MgGeTeO6 (P-31c) by r²SCAN → electron effective mass in the ab plane 0.36 m0, electron effective mass along c 0.50 m0